{"compound": "BH2 adsorbed on Ru(0001) already carrying 11.8 F adatoms per square nanometre", "system": "surface cell area 1.02 nm²", "method": "rev-vdW-DF2", "shortest bond from adsorbate B to surface Ru [Å]": 2.11, "shortest bond from adsorbate H to surface Ru [Å]": 1.75, "longest B-H bond length within the adsorbate [Å]": 1.34}